Crystal & System & Functional & Remark & Result \\
\hline
ferroelectric t-KNbO₃(001) (P4mm) between (001)-oriented rhodium plates with no voltage across them & 16 cation planes thick, ending in NbO2 below and KO above, fcc Rh strained to fit the film, abrupt single-domain model, polarized toward the top interface, planes counted from the interface that the polarization points away from & r2SCAN+rVV10 & not checked against measurements & cation–anion polar displacement along the film normal in cation plane 13 0.15 Å; cation–anion polar displacement along the film normal in cation plane 14 0.08 Å; cation–anion polar displacement along the film normal in cation plane 15 0.17 Å; cation–anion polar displacement along the film normal in cation plane 16 -0.20 Å \\
shorted capacitor of tetragonal (P4mm) BaTiO₃ (001) on SrO-ended SrRuO₃(001) and under SrO-ended SrMoO₃(001) & 17 cation planes thick, ending in TiO2, cubic perovskite SrRuO3 and cubic perovskite SrMoO3 strained to fit the film, abrupt single-domain model, polarized away from the top interface, reached by spontaneous reversal from the opposite polarity, planes counted from the interface that the polarization points away from & r2SCAN+rVV10 & not checked against measurements & cation–anion polar displacement along the film normal in cation plane 13 0.13 Å; cation–anion polar displacement along the film normal in cation plane 14 0.11 Å; cation–anion polar displacement along the film normal in cation plane 15 0.13 Å; cation–anion polar displacement along the film normal in cation plane 16 0.12 Å; cation–anion polar displacement along the film normal in cation plane 17 0.09 Å \\